Calculated properties

| compound | case | functional | remark | interaction energy (1.3 Å apart) [eV] | interaction energy (1.4 Å apart) [eV] | interaction energy (1.5 Å apart) [eV] | interaction energy (1.6 Å apart) [eV] |
|---|---|---|---|---|---|---|---|
| beryllium–lutetium neutral-atom pair in isolation | most stable electronic state found, E = 0 for the dissociated atoms | scalar-relativistic MP2 | not checked against measurements; less sure, as one determinant describes the pair poorly | 11.90 | 8.710 | 6.602 | 4.896 |